Simulation summary

compound	space group	case	theory	remark	result
LiLa2SbO6	P21/c	neutral La vacancy, 40-atom cell	GAM	-	total spin magnetic moment of the cell 3 μ_B; maximum site-projected spin moment 0.544 μ_B
hexagonal gadolinium oxide	-	substitutional Hf on the Gd site (Hf_Gd), 1 of 12 replaced	DFT-r2SCAN	doubtful	total spin magnetic moment of the cell 76.23 μ_B; maximum site-projected spin moment 6.723 μ_B
monoclinic LiTlZnSe2	No. 12	neutral Tl-on-Zn antisite (Tl_Zn), 30 atoms/cell	DFT-PBEsol	doubtful	total spin magnetic moment of the cell 0.303 μ_B; maximum site-projected spin moment 0.042 μ_B
orthorhombic SrLaAgS2Te	No. 63	substitutional Bi on the Te site (Bi_Te), 25% Bi-doped	PBEsol+D3	doubtful: the k-mesh, or the interpolation on it, may be too coarse	total spin magnetic moment of the cell 0.197 μ_B; maximum site-projected spin moment 0.091 μ_B
hexagonal zinc sulfide	-	substitutional Sb on the Zn site (Sb_Zn), 25% Sb-doped	DFT (LDA)	doubtful	total spin magnetic moment of the cell 0.264 μ_B; maximum site-projected spin moment 0.155 μ_B
hexagonal FrCoF3	No. 194	substitutional Cu on the Co site (Cu_Co), 1 of 6 replaced	DFT-r2SCAN	-	total spin magnetic moment of the cell 16 μ_B
tetragonal CsMnF4	No. 85	substitutional Zn on the Mn site (Zn_Mn), 1 of 4 replaced	DFT-PBEsol	-	total spin magnetic moment of the cell 11 μ_B; maximum site-projected spin moment 3.138 μ_B
cubic Mo6CoAg	No. 200	neutral Ag-on-Co antisite (Ag_Co), 32 atoms/cell	DFT-PBEsol	doubtful	total spin magnetic moment of the cell 1.319 μ_B; maximum site-projected spin moment 0.307 μ_B
Sr3SbBr3	Pm-3m	Sn substituting for Sb, 1 in 4	DFT-r2SCAN	-	total spin magnetic moment of the cell 0.997 μ_B; maximum site-projected spin moment 0.253 μ_B
scheelite-type barium tungstate	-	neutral interstitial F (F_i), 24 atoms/cell	DFT-r2SCAN	-	total spin magnetic moment of the cell 1 μ_B; maximum site-projected spin moment 0.582 μ_B
tetragonal zirconia	-	substitutional Gd on the Zr site (Gd_Zr), 1 of 8 replaced	DFT-r2SCAN	-	total spin magnetic moment of the cell 6 μ_B; maximum site-projected spin moment 6.669 μ_B
Sc7NiBr12	R-3	neutral Br vacancy (site 1 of 2), 40-atom cell	DFT-PBEsol	doubtful: the moment doesn't fit the electron count, so bands are partly filled on this k-mesh	total spin magnetic moment of the cell 2.246 μ_B; maximum site-projected spin moment 0.436 μ_B
monoclinic Sr2FeAs2O6	No. 12	neutral Sr vacancy (V_Sr), 33 atoms/cell	HISS	-	total spin magnetic moment of the cell 14 μ_B; maximum site-projected spin moment 4.234 μ_B
trigonal ScCoP	No. 157	neutral P vacancy (V_P) (next to 6 Co and 3 Sc), 27 atoms/cell	WC	doubtful: the result may owe much to the strain of another method's geometry	total spin magnetic moment of the cell 4.353 μ_B; maximum site-projected spin moment 0.682 μ_B
monoclinic ordered Cs0.5Rb0.5TlI2	No. 10	neutral Tl vacancy (V_Tl) (site 2 of 2), 32 atoms/cell	DFT-r2SCAN	-	total spin magnetic moment of the cell 1 μ_B; maximum site-projected spin moment 0.097 μ_B
monoclinic ordered CdSe0.75Te0.25	No. 7	substitutional Sb on the Se site (Sb_Se) (site 1 of 3), 1 of 12 replaced	revPBE0	doubtful	total spin magnetic moment of the cell 1 μ_B
Mg3MnO4	Cmmm	Al substituting for Mn, 1 in 8	DFT-r2SCAN	doubtful: the moment doesn't fit the electron count, so bands are partly filled on this k-mesh	total spin magnetic moment of the cell 5.192 μ_B; maximum site-projected spin moment 4.337 μ_B
chalcopyrite CuBS2	-	substitutional Re on the Cu site (Re_Cu), 10% Re-doped	mBEEF	-	total spin magnetic moment of the cell 2 μ_B
layered antiperovskite Li7O2Br3	-	neutral Br vacancy (V_Br) (12-fold site), 24 atoms/cell	DFT (LDA)	-	total spin magnetic moment of the cell 1 μ_B; maximum site-projected spin moment 0.024 μ_B
rhombohedral Al4C3	R-3m	Na substituting for Al (1-fold site), 6.25% Na	DFT-PBEsol	doubtful: the moment doesn't fit the electron count, so bands are partly filled on this k-mesh	total spin magnetic moment of the cell 0.668 μ_B; maximum site-projected spin moment 0.239 μ_B
tetragonal ordered Rb0.5K0.5MgH3	No. 123	neutral H vacancy (V_H) (site 2 of 3), 40 atoms/cell	DFT (LDA)	-	total spin magnetic moment of the cell 1 μ_B; maximum site-projected spin moment 0.036 μ_B
trigonal GaAl5As4Sb2	No. 156	neutral Sb vacancy (V_Sb) (site 1 of 2), 48 atoms/cell	DFT-PBEsol	doubtful: the moment doesn't fit the electron count, so bands are partly filled on this k-mesh	total spin magnetic moment of the cell 0.786 μ_B; maximum site-projected spin moment 0.087 μ_B
hexagonal Ta2WVS8	No. 187	substitutional Nb on the Ta site (Nb_Ta), 1 of 6 replaced	HSE06+D3(BJ)	doubtful	total spin magnetic moment of the cell 8.355 μ_B
hexagonal Na2NbVS4	No. 187	neutral S-on-Na antisite (S_Na), 32 atoms/cell	DFT-PBEsol	doubtful	total spin magnetic moment of the cell 0.284 μ_B; maximum site-projected spin moment 0.046 μ_B